First-principles data

Compound	Space group	System	Functional	Remark	Result
hydroxylated bixbyite In2O3(111), with 3.4 bridging OH per nm²	-	band of the antisymmetric C-H stretch of CH3 bonded to Si (6 modes per cell) at the reacting site after the step O-H* + SiMe3(NMe2) → O-SiMe3* + HNMe2, 1.8 nm² cell	PBEsol	such values missed their lab check in r2SCAN+rVV10; the product may have lower forms	intensity-weighted harmonic frequency ΣI_iω_i/ΣI_i 3020 cm⁻¹
product complex of the gas-phase reaction Zr(N(CH3)2)4 + HOSiH2OSiH2OH → Zr(OSiH2OSiH2OH)(N(CH3)2)3 + HN(CH3)2	-	singlet; second reactant: a molecular model of a pair of neighbouring silanols; surface modeled: silica	PBE0-D3(BJ)//ωB97X-D3(BJ)	not checked against measurements	relative enthalpy ΔH at 298 K (isolated reactants taken as zero) -192.6 kJ mol⁻¹
gas-phase ion-pair formation e⁻ + HfCp(OH)3 → Hf(OH)3⁺ + Cp⁻ + e⁻	-	-	ωB97M-V//ωB97X-D3(BJ)	not checked against measurements	0 K thermochemical limit for the reaction 8.78 eV
one NO molecule on free-standing monolayer h-BN with a six-atom hole (one ring) whose 6 rim atoms each carry one H	-	at the transition state for passing through	r2SCAN+rVV10	the molecule can also react with the sheet	COM distance from the sheet midplane 0.18 angstrom; in-plane distance from the molecule's centre of mass to the defect centre 0.18 angstrom; acute angle between the line from the molecule's N to its O and the sheet's normal 32 degrees; Bader charge of the molecule -0.04 e; shortest contact distance d_min from O in the molecule to H in the sheet 2.08 angstrom; shortest contact distance d_min from N in the molecule to H in the sheet 2.27 angstrom
polar orthorhombic (Pca21) HfO2 with La on 6.25% of the cation sites and Nb on 6.25% of the cation sites	-	stress-free, one quasi-random Hf28La2Nb2O64 cell, uniform polarization reversal through the tetragonal structure	r2SCAN+rVV10	the tetragonal structure is distorted	mean anion displacement relative to the cations 0.563 angstrom; mean effective charge of an anion over its switching displacement -1.96 e
gaseous WBr2	-	name: tungsten dibromide	ωB97M-V//ωB97X-D3(BJ)	a ground state's spin is unsure	W 5d AO contribution to the excess-electron MO (optimized anion) 78 %; Br 4p AO contribution to the excess-electron MO (optimized anion) 20 %; r_rms of the extra electron's orbital in the relaxed anion 1.7 angstrom
an isolated pair of neutral He and Fe atoms	-	lowest electronic state found, spin-unrestricted	scalar-relativistic r2SCAN	-	spin-squared expectation value ⟨S²⟩ at 2 Å 6.02; spin-squared expectation value ⟨S²⟩ at 2.2 Å 6.02; spin-squared expectation value ⟨S²⟩ at 2.4 Å 6.02; spin-squared expectation value ⟨S²⟩ at 2.6 Å 6.02; spin-squared expectation value ⟨S²⟩ at 2.8 Å 6.02; spin-squared expectation value ⟨S²⟩ at 3 Å 6.02
rock salt Al0.67Sc0.33N with Mg on 12.5% of the cation sites and compensating vacancies on 4.17% of the N sites	-	stress-free, one quasi-random Al26Sc16Mg6N46 cell	PBEsol	not checked against measurements	lattice constant a 4.259 angstrom
gaseous MeNO2	-	name: nitromethane	PBE0-D3(BJ)//ωB97X-D3(BJ)	-	ionization energy without geometry relaxation 11.35 eV; adiabatic ionization potential 10.98 eV
antipolar orthorhombic (Pbca) Hf0.5Zr0.5O2 with Ga on 6.25% of the cation sites and Ta on 6.25% of the cation sites	-	stress-free, one quasi-random Hf14Zr14Ga2Ta2O64 cell	r2SCAN+rVV10	-	average effective coordination number of Ga 5.9; mean bond length at Ga sites 2.054 angstrom; average effective coordination number of Hf 6.8; mean bond length at Hf sites 2.132 angstrom; average effective coordination number of Zr 6.8; mean bond length at Zr sites 2.144 angstrom
gas-phase dissociative ionization e⁻ + Ru(CO)4(NCMe) → Ru(CO)3(NCMe) + CO⁺ + 2 e⁻	-	NCMe: acetonitrile	ωB97M-V//ωB97X-D3(BJ)	not checked against measurements	0 K thermochemical limit for the reaction 15.31 eV
tellurium–iridium neutral-atom pair in isolation	-	collision: head-on, energy: CM frame, electronic state: lowest found	scalar-relativistic PBE0	not checked against measurements; lacks spin-orbit coupling, which matters here	distance of closest approach at 1 eV 1.906 angstrom; distance of closest approach at 3 eV 1.844 angstrom; distance of closest approach at 10 eV 1.704 angstrom; distance of closest approach at 30 eV 1.515 angstrom; distance of closest approach at 100 eV 1.262 angstrom
bare (0001) face of ruthenium	-	reaction [C6H13S]* + Ru(EtCp)2 → EtCp* + [C6H13S]Ru(EtCp) (Ru(EtCp)2 = bis(ethylcyclopentadienyl)ruthenium) at a full inhibitor layer of hexanethiol (bound by HexSH → C6H13S* + ½ H2; 5.7 per nm²), 1.57 nm² slab cell, gas phase at 10 Pa	transition-state theory on optB88-vdW//r2SCAN+rVV10	not checked against measurements; an inhibitor lifts off the surface, over an unknown barrier; from a constrained structure, not a true saddle; with estimated vibrations	log10 of the rate constant from the adsorbed state in s⁻¹ at 250 °C -53.8
TaN	P-6m2	Al migration by the vacancy mechanism, on Ta's site, paired with a vacancy of Ta	r²SCAN	not checked against measurements; a structure wasn't relaxed in its final electronic state	impurity–vacancy binding energy (positive if attractive) 0.66 eV
gaseous SiH2(NMe2)2	-	name: bis(dimethylamino)silane	ωB97M-V//ωB97X-D3(BJ)	not checked against measurements	ionization energy without geometry relaxation 8.29 eV; adiabatic ionization potential 7.69 eV
F on O's site in amorphous In-Ga-Zn oxide (In:Ga:Zn = 1:1:4)	-	at an O site originally bonded to Zn at 1.94 Å, Zn at 1.99 Å, Zn at 2.01 Å, Zn at 2.02 Å	HSE06	a learned potential made the glass; not checked against measurements; one site in one model; may include the glass's own relaxation; in a larger cell the conduction band may take its electrons	(+/−) charge transition level below the CBM -0.77 eV
monoclinic HfO2(010) between TiN(001) electrodes	-	O atom (bonded to 1 Ti at 1.79 Å and 1 Hf at 1.99 Å with an angle of 148°; bonded to the added Ti; 4.2 Å into the monoclinic HfO2(010) from the electrode's outer plane) at Ti on Hf's site (3.3 Å into the monoclinic HfO2(010) from the electrode's outer plane) in a stack	LAK ΔSCF on r2SCAN geometries	atoms' shifts narrowly missed their lab check; one small model of the interface; the stack has a lower, rebuilt form; includes a wider rearrangement of the stack	ΔBE (O 1s, same atom, with defect minus without) 0.12 eV
amorphous 4:1:1 indium-gallium-zinc oxide	-	O atom (bonded to 2 In and 1 Zn; 3.13 Å from the defect) at an O vacancy holding one H (charge -1; as H on metal; the missing O was bonded to 3 In and 1 Zn; nearest metals Ga at 1.7 Å, In at 1.7 Å, In at 2.5 Å, In at 2.9 Å and Zn at 3.2 Å)	r²SCAN	such values missed their lab check; a learned potential made the glass; metals trap two of the electrons, and in HSE06 such forms are almost never as stable as charge +1	¹⁷O quadrupolar coupling constant C_Q 5.09 MHz; quadrupole asymmetry parameter η 0.31
bare buckled-dimer Si(100)-p(2×2) surface	-	band of the N-C stretch of CH3 bonded to N (mixed with the rock of CH3 bonded to C; the lower in wavenumber of 2 such; 2 modes per cell) at the reacting site after the step Hf(NEtMe)4 → Hf(NEtMe)3* + NEtMe*, A_cell = 1.2 nm²	PBEsol	not checked against measurements; the product may have lower forms	infrared intensity per cell for polarization perpendicular to the surface 8.0 km/mol
diamond (carbon)	-	interstitial Fe atom	DD-RSH-CAM	a lower state may be missing; this method missed its lab check on levels	PL FWHM (300 K, electron capture, initial charge +1) 0.25 eV
Si27C18O45H54 supercell representing low-k OSG (SiCOH) with 2 terminal methyls per 3 Si	-	reaction Si-O + NH3 → Si-NH2 + H-O of one molecule with one Si-O bond, in the product state after cleavage of one typical Si–O bond (length 1.61 Å, Si–O–Si angle 139°, Si center bound to 4 O, departing O to 2 Si)	r2SCAN+rVV10	the glass is a bond-switching model	atoms-in-molecules (AIM) charge on the Si undergoing attack 3.23 e; Bader charge q(O) of the leaving atom -1.47 e; q_Bader(N of the molecule) -1.63 e; AIM charge on the hydrogen atom being transferred 0.64 e
SiCl3I* dissociation to SiCl2I* + Cl* on the CoSi(100) surface exposing both Co and Si	-	-	harmonic transition-state theory on RPBE//rev-vdW-DF2	DFT didn't follow the whole path; the reactant is unbound in this method, so this means little	log10 k_fwd (s⁻¹) at 200 °C 9.7; log10 k_fwd (s⁻¹) at 300 °C 10.2; log10 k_fwd (s⁻¹) at 400 °C 10.5
amorphous SiO2	-	reaction Si-O + CH3OH → Si-OCH3 + H-O of one molecule with one Si-O bond, at one 1.64 Å bond picked for a low transition state, with the attacked Si bonded to 4 O, and the leaving O to 2 Si at an angle of 128° to the bond	r2SCAN on r2SCAN+rVV10 geometries	the same calculation in r2SCAN+rVV10 missed its lab check on reaction energies; a learned potential made the glass	energy change on reaction, starting from the free gas and the gas-free glass (negative when favoured) -0.40 eV
B3 aluminum antimonide	-	B substituting for Al, neutral charge state	HSE06 (partly with r2SCAN force constants) + T-matrix	not checked against measurements	resonance frequency for phonon scattering 3.2 THz